Computed values

LuYSi<sub>2</sub>O<sub>7</sub> (C2, no. 5) by PBEsol (remark: doubtful) -> formation energy -3.29 eV/atom